Computed values

Calculations on Hg4 Mg1 S5 (I-4m2) with r2SCAN+rVV10 and r2SCAN (remark: signs depend on the cell's orientation) yield a piezoelectric matrix element d15 (strain-charge form) of -30.9 pC/N and a piezoelectric matrix element d31 (strain-charge form) of -13.0 pC/N. With r2SCAN+rVV10 and r2SCAN, we obtain for GaPSe2S2 (P1) (remark: signs depend on the cell's orientation) a piezoelectric matrix element d31 (strain-charge form) of -1.2 pC/N, a piezoelectric matrix element d32 (strain-charge form) of 2.5 pC/N, a piezoelectric matrix element d33 (strain-charge form) of -0.9 pC/N, a piezoelectric matrix element d34 (strain-charge form) of 0.8 pC/N, a piezoelectric matrix element d35 (strain-charge form) of -2.6 pC/N and a piezoelectric matrix element d36 (strain-charge form) of 7.1 pC/N. Calculations on B7 Cl1 O13 Zn3 (R3c) with r2SCAN meta-GGA (remark: signs depend on the cell's orientation) yield a piezoelectric matrix element d15 (strain-charge form) of -2.4 pC/N, a piezoelectric matrix element d22 (strain-charge form) of 1.8 pC/N, a piezoelectric matrix element d31 (strain-charge form) of -0.3 pC/N and a piezoelectric matrix element d33 (strain-charge form) of 1.9 pC/N. Calculations on α′-Ga2S3 (Cc) with r2SCAN meta-GGA (remark: signs depend on the cell's orientation) yield a piezoelectric matrix element d31 (strain-charge form) of -1.6 pC/N, a piezoelectric matrix element d32 (strain-charge form) of -2.5 pC/N, a piezoelectric matrix element d33 (strain-charge form) of 1.4 pC/N and a piezoelectric matrix element d35 (strain-charge form) of -3.4 pC/N. Calculations on O8 Rb3 Ta1 (I-42m) with r2SCAN meta-GGA (remark: signs depend on the cell's orientation) yield a piezoelectric matrix element d14 (strain-charge form) of -8.9 pC/N and a piezoelectric matrix element d36 (strain-charge form) of -26.7 pC/N. With r2SCAN meta-GGA, we obtain for Be1 O1 (F-43m) (remark: signs depend on the cell's orientation) a piezoelectric matrix element d14 (strain-charge form) of -0.2 pC/N. With r2SCAN and HSE06, we obtain for Gd4 O9 Sr3 (R3) (remark: signs depend on the cell's orientation) a piezoelectric matrix element d11 (strain-charge form) of 1.1 pC/N, a piezoelectric matrix element d14 (strain-charge form) of 2.8 pC/N, a piezoelectric matrix element d15 (strain-charge form) of -7.0 pC/N, a piezoelectric matrix element d22 (strain-charge form) of -0.6 pC/N, a piezoelectric matrix element d31 (strain-charge form) of 1.1 pC/N and a piezoelectric matrix element d33 (strain-charge form) of -3.8 pC/N. Calculations on Cd1 Hg1 S2 (I-42d) with r2SCAN+rVV10 and r2SCAN (remark: signs depend on the cell's orientation) yield a piezoelectric matrix element d14 (strain-charge form) of 22.1 pC/N and a piezoelectric matrix element d36 (strain-charge form) of 25.0 pC/N. With r2SCAN+U and HSE06, we obtain for MgV2O2F6 (P1) (remark: signs depend on the cell's orientation) a piezoelectric matrix element d21 (strain-charge form) of -0.1 pC/N, a piezoelectric matrix element d22 (strain-charge form) of -0.2 pC/N, a piezoelectric matrix element d23 (strain-charge form) of 0.0 pC/N, a piezoelectric matrix element d24 (strain-charge form) of -0.4 pC/N, a piezoelectric matrix element d25 (strain-charge form) of -8.1 pC/N and a piezoelectric matrix element d26 (strain-charge form) of -11.6 pC/N. With r2SCAN+U and HSE06, we obtain for Fe1 O6 Sb1 Ti1 (P4_2nm) (remark: signs depend on the cell's orientation) a piezoelectric matrix element d15 (strain-charge form) of -2.5 pC/N, a piezoelectric matrix element d31 (strain-charge form) of -1.1 pC/N and a piezoelectric matrix element d33 (strain-charge form) of 0.6 pC/N. Calculations on Cu1 Se7 Si1 Y3 (P6_3) with r2SCAN meta-GGA (remark: signs depend on the cell's orientation) yield a piezoelectric matrix element d14 (strain-charge form) of -2.3 pC/N, a piezoelectric matrix element d15 (strain-charge form) of -9.7 pC/N, a piezoelectric matrix element d31 (strain-charge form) of -17.9 pC/N and a piezoelectric matrix element d33 (strain-charge form) of 48.7 pC/N. With r2SCAN+U and HSE06, we obtain for Lu2 O7 V2 (P1) (remark: signs depend on the cell's orientation) a piezoelectric matrix element d11 (strain-charge form) of -0.5 pC/N, a piezoelectric matrix element d12 (strain-charge form) of -2.0 pC/N, a piezoelectric matrix element d13 (strain-charge form) of 3.3 pC/N, a piezoelectric matrix element d14 (strain-charge form) of -3.4 pC/N, a piezoelectric matrix element d15 (strain-charge form) of -3.6 pC/N and a piezoelectric matrix element d16 (strain-charge form) of 6.9 pC/N. With r2SCAN meta-GGA, we obtain for Li7 O6 Sb1 (R3) (remark: signs depend on the cell's orientation) a piezoelectric matrix element d11 (strain-charge form) of 3.8 pC/N, a piezoelectric matrix element d14 (strain-charge form) of -1.3 pC/N, a piezoelectric matrix element d15 (strain-charge form) of -4.6 pC/N, a piezoelectric matrix element d22 (strain-charge form) of -2.5 pC/N, a piezoelectric matrix element d31 (strain-charge form) of -1.0 pC/N and a piezoelectric matrix element d33 (strain-charge form) of -0.4 pC/N. Calculations on BaMg3(CO3)4 (R32) with r2SCAN meta-GGA (remark: signs depend on the cell's orientation) yield a piezoelectric matrix element d11 (strain-charge form) of 4.8 pC/N and a piezoelectric matrix element d14 (strain-charge form) of -8.9 pC/N. With r2SCAN+rVV10 and r2SCAN, we obtain for TeSe5 (C2) (remark: signs depend on the cell's orientation) a piezoelectric matrix element d34 (strain-charge form) of -0.7 pC/N and a piezoelectric matrix element d36 (strain-charge form) of 7.0 pC/N. With r2SCAN+rVV10 and r2SCAN, we obtain for SrAs (P-62m) (remark: signs depend on the cell's orientation) a piezoelectric matrix element d11 (strain-charge form) of -1.3 pC/N.